amorphous In-Zn-O with In:Zn = 1:1, Zn atom (bonded to 4 O; 2.49 Å from the defect) at interstitial H (charge -1; as a hydroxyl; nearest metals Zn at 2.4 Å, Zn at 2.4 Å, Zn at 2.5 Å, In at 2.7 Å and In at 3.0 Å) / LAK on r²SCAN geometries (remark: such values missed their lab check; a learned potential made the glass; it may ionize in a larger cell; metals trap two of the electrons, and in HSE06 such forms are almost never as stable as charge +1) / C_Q(⁶⁷Zn): 18.1 MHz
cubic copper (space group Fm-3m), Cu-site In impurity at the edge dislocation (b = 1/2⟨110⟩), Burgers vector 1/2⟨110⟩, line along ⟨112⟩, glide plane (111), one defect per 8.7 Å of line / PBEsol / d_NN(In) in the bulk: 2.6 Å / Lowdin charge of In, bulk: -1.47 e
H2 adsorbed on Si-terminated PtSi(011) (axes b < a < c) / rev-vdW-DF2 / H–H bond length in the adsorbate: 0.75 Å
amorphous SiO2 with 4.1×10¹⁴ OH/cm², hexamethyldisilazane adsorbed, 1.45 nm² cell / transition-state theory on rev-vdW-DF2//r²SCAN+rVV10 (remark: not checked against measurements; one patch of a glass that a learned potential made; the reference surface relaxed to a lower form; the slab has a lower form) / activation energy for molecular desorption from the Arrhenius equation at 250 °C: 1.01 eV / log10[k_des,mol (s⁻¹)] at 150 °C: 6.8 / log10[k_des,mol (s⁻¹)] at 250 °C: 9.1 / log10[k_des,mol (s⁻¹)] at 350 °C: 10.7 / log10[k_des,mol (s⁻¹)] at 450 °C: 11.8
wurtzite AlN with Sc on 45.8% of the cation sites, stress-free, one quasi-random Al26Sc22N48 cell / HSE06 on r²SCAN+rVV10 geometries (remark: this method missed its lab check) / computed bandgap (counting any defect levels): 4.07 eV
clean (110) surface of RuAl, Al atom (bonded to 3 C, and to 2 Ru and Al of the surface) of intact adsorbed AlEt3, coverage 1.00 per nm² / PBEsol ΔSCF on r²SCAN+rVV10 geometries (remark: its lab check passed, but had no case like this; its calibration, in a metal, may not carry over) / Al 2p3/2 core-level binding energy relative to E_F (calibrated against one experimental peak): 72.26 eV
polar orthorhombic (Pca21) Hf0.5Zr0.5O2 with Be on 3.12% of the cation sites and compensating vacancies on 1.56% of the O sites, (001) film at +2% biaxial strain, one quasi-random Zr16Hf15BeO63 cell / PBEsol (remark: not checked against measurements) / lattice parameter a: 5.342 Å / lattice constant b: 5.133 Å / c: 5.014 Å
amorphous InGaZnO4 quenched at 3 K/ps, O atom (bonded to 2 In and 2 Ga; 3.98 Å from the defect) at interstitial H (charge +1; as a hydroxyl; nearest metals Ga at 2.3 Å, In at 2.5 Å, In at 2.8 Å, In at 3.1 Å and Zn at 3.2 Å) / r²SCAN (remark: such values missed their lab check; a learned potential made the glass) / ¹⁷O quadrupole coupling constant (C_Q): -2.16 MHz / EFG tensor asymmetry: 0.83
reaction Si2Cl6* → 2 SiCl3* on Si-terminated C49-TiSi2(021) (axes a < c < b) / harmonic transition-state theory on RPBE//rev-vdW-DF2 (remark: only an estimate, as no saddle converged; further bonds break past the saddle) / log10 of the reverse rate constant in s⁻¹ at 300 °C, per site at unit coverages: -5.7 / log10 of the reaction probability per gas-surface collision at 300 °C: -20.7
Si-Si cleavage step of SiGe etching by aqueous HF (modeled with the SiH2(OH)-Si(SiH3)2GeH3 cluster), 3 further explicit waters, etchant at 1 mol/L, associative path / ωB97M-V/SMD//B3LYP-D4 (remark: this method missed its lab check) / in vacuo electronic energy contribution to the free energy of activation at 25 °C: 7.6 kJ mol⁻¹ / continuum solvation contribution to ΔG‡ at 25 °C: -17.3 kJ mol⁻¹ / ΔZPE‡ at 25 °C: 6.0 kJ mol⁻¹ / thermal enthalpy contribution to the Gibbs free energy of activation at 25 °C: -3.5 kJ mol⁻¹ / entropic component of the activation free energy (−TΔS, 25 °C): 60.8 kJ mol⁻¹
gaseous CuCp(thf), name: (cyclopentadienyl)(tetrahydrofuran)copper / ωB97X-D3(BJ) / center-to-ligand d_min(Cu–C): 2.050 Å / longest center-to-ligand Cu–C distance: 2.554 Å / distance between Cu and O: 1.982 Å / Cp–Cu–O bond angle: 146 degrees
zinc-blende ZnSe (space group F-43m), interstitial chromium / DD-RSH-CAM (remark: a lower state may be missing; a further charge may be stable; this method missed its lab check) / most positive stable charge state: 2 e / lowest stable net charge: 0.00 e